Computed values

Compound; Space group; System; Method; Remark; Surface formation energy [J m⁻²]; lab value
hexagonal YPd₂Si; No. 194; (101̄0) surface plane, 11.0 Å thin film; r2SCAN; -; 1.73; -
tetragonal Y₅PtTe₄; No. 139; (110) surface plane, 6.0 Å thin film; r2SCAN; -; 0.49; -
orthorhombic Nb₂MoGe₆; No. 21; (001) surface plane, 20.1 Å thin film; HSE06; doubtful: it includes the strain energy of another functional's geometry; 1.81; -
CaZn2P2; P-3m1; (10-11) surface, 6.1 Å film; vdW-DF2; -; 0.89; -
monoclinic Sr₃Cu₂Ga₇; No. 12; (100) surface plane, 9.1 Å thin film; optB88-vdW; doubtful: it includes the strain energy of another functional's geometry; 0.86; -
RaPo; Fm-3m; (110) surface, 12.9 Å film; WC; doubtful: it includes the strain energy of another functional's geometry; 0.49; -
trigonal Pd₂Cu₇; No. 162; (112̄0) surface plane, 6.8 Å thin film; HISS; doubtful: it includes the strain energy of another functional's geometry; 1.47; -
cubic Mn₂RuSn; No. 216; (110) surface plane, 4.3 Å thin film; r2SCAN; doubtful: it includes the strain energy of another functional's geometry; 1.04; -
orthorhombic ZrNiGe; No. 62; (100) surface plane, 6.5 Å thin film; PBEsol; -; 2.33; -
tetragonal IrRh₈; No. 139; (001) surface plane, 3.8 Å thin film; PBEsol; -; 2.91; -
orthorhombic Ag₂GeS₃; No. 44; (100) surface plane, 3.8 Å thin film; PBEsol; -; 0.25; -
rock-salt tantalum monocarbide; -; (001) surface plane, 11.1 Å thin film; PBEsol; -; 1.86; TaC (phase not stated): mean surface energy = 1.29 J/m² (1373 K)